Simulation summary

AlN(0001) with 3/4 ML of F (1 ML = one per top-layer Al atom), surface Al atom (bonded to F and 3 N; 1.7 Å below the adsorbate-free surface's top heavy atom) beside reacted AlMe2Cl (split into C2H6Al (on Al and F) and Cl (on Al)), coverage 1.00 × 10¹⁴ cm⁻² | PBEsol ΔSCF on r2SCAN+rVV10 geometries (remark: its lab check passed, but had no case like this; the slab has an unscreened polarization field; the slab's own field lowers the top's lines by roughly 0.55 eV against the substrate's; its calibration, in a metal, may not carry over; other products may be lower) | Al 2p3/2 core ionization energy (relative to the vacuum level of the surface with no adsorbate, calibrated using one experimental peak): 79.55 eV
clean (110) surface of RuAl, surface Al atom (bonded to 6 Ru and 2 Al, and to Nb of the adsorbate; 0.3 Å below the adsorbate-free surface's top heavy atom) beside intact adsorbed NbCl5, coverage 1.00 × 10¹⁴ cm⁻² | r2SCAN ΔSCF on r2SCAN+rVV10 geometries (remark: its lab check passed, but had no case like this; its calibration, in a metal, may not carry over; at best metastable, as a reacted form is lower) | Al 2p3/2 XPS peak position on a Fermi-referenced binding-energy scale calibrated with one measured line: 71.35 eV
Al$_{2}$O$_{3}$(0001) (α phase, clean surface), surface Al atom (bonded to 3 O, and to O of the adsorbate; 0.3 Å above the adsorbate-free surface's top heavy atom) beside intact adsorbed HCOOH, coverage 0.73 × 10¹⁴ cm⁻² | PBEsol ΔSCF on r2SCAN+rVV10 geometries (remark: its calibration, in a metal, may not carry over; at best metastable, as a reacted form is lower) | Al 2p3/2 core ionization energy (relative to the vacuum level of the surface with no adsorbate, calibrated using one experimental peak): 78.55 eV
α-cristobalite SiO$_{2}$(101) slab with single (Q3) silanols at a coverage of 4.9 nm⁻², Al atom (in C2H6Al; bonded to 2 C, and to 2 O of the surface) of the adsorbed product of the step O-SiMe3* + AlMe3 → O-AlMe2* + SiMe4 (earlier: SiMe3(NMe2) binds at O-H and loses NMe2 as HNMe2), coverage 0.61 × 10¹⁴ cm⁻² | PBEsol ΔSCF on r2SCAN+rVV10 geometries (remark: its lab check passed, but had no case like this; its calibration, in a metal, may not carry over; the product may have lower forms) | Al 2p3/2 core ionization energy (relative to the vacuum level of the surface with no adsorbate, calibrated using one experimental peak): 78.95 eV
clean (110) surface of NiAl, surface Al atom (bonded to 6 Ni and 3 Al, and to Cl of the adsorbate; 0.1 Å above the adsorbate-free surface's top heavy atom) beside intact adsorbed MoOCl4, coverage 1.08 × 10¹⁴ cm⁻² | r2SCAN ΔSCF on r2SCAN+rVV10 geometries (remark: its lab check passed, but had no case like this; may be in another magnetic state; its calibration, in a metal, may not carry over; at best metastable, as a reacted form is lower) | Al 2p3/2 XPS peak position on a Fermi-referenced binding-energy scale calibrated with one measured line: 72.82 eV
Si(100)-(2×1), with one F on each dimer atom, Al atom (in C2H6Al; bonded to 2 C, and to 2 F of the surface) of reacted AlMe3 (split into C2H6AlF (with F from the slab, on F) and CH3 (on Si)), coverage 0.85 per nm² | HSE06 ΔSCF on r2SCAN+rVV10 geometries (remark: its lab check passed, but had no case like this; its calibration, in a metal, may not carry over; other products may be lower) | Al 2p3/2 core ionization energy (relative to the vacuum level of the surface with no adsorbate, calibrated using one experimental peak): 79.70 eV
bare Cu(111), Al atom (bonded to 3 C, and to 3 Cu of the surface) of intact adsorbed AlMe3, coverage 1.14 per nm² | r2SCAN ΔSCF on r2SCAN+rVV10 geometries (remark: its lab check passed, but had no case like this; its calibration, in a metal, may not carry over) | Al 2p3/2 XPS peak position on a Fermi-referenced binding-energy scale calibrated with one measured line: 72.28 eV
bare W(110), Al atom (in C2H5Al; bonded to C, and to 4 W of the surface) of reacted AlEt3 (split into C2H5Al (on W) and 2 × C2H5 (on W)), coverage 0.88 per nm² | RPBE ΔSCF on r2SCAN+rVV10 geometries (remark: its lab check passed, but had no case like this; its calibration, in a metal, may not carry over; other products may be lower) | Al 2p3/2 XPS peak position on a Fermi-referenced binding-energy scale calibrated with one measured line: 71.90 eV
0.25 ML O(hcp)/Ru(0001)-(2×2), Al atom (bonded to O and 2 C, and to O of the surface) of intact adsorbed AlMe2(OiPr), coverage 0.99 × 10¹⁴ cm⁻² | r2SCAN ΔSCF on r2SCAN+rVV10 geometries (remark: its lab check passed, but had no case like this; its calibration, in a metal, may not carry over) | Al 2p3/2 XPS peak position on a Fermi-referenced binding-energy scale calibrated with one measured line: 72.59 eV
clean Al(111), surface Al atom (bonded to 9 Al, and to O of the adsorbate; 0.2 Å above the adsorbate-free surface's top heavy atom) beside intact adsorbed H2O, coverage 0.91 × 10¹⁴ cm⁻² | PBEsol ΔSCF on r2SCAN+rVV10 geometries (remark: its lab check passed, but had no case like this) | Al 2p3/2 XPS peak position on a Fermi-referenced binding-energy scale calibrated with one measured line: 73.16 eV | ΔBE(Al 2p3/2) vs. the substrate peak: 0.51 eV